Computed values

Ba3FeWN5 [C2/m] was studied in DFT-r2SCAN, where its total magnetic moment per atom equals 0.0 μ_B/atom.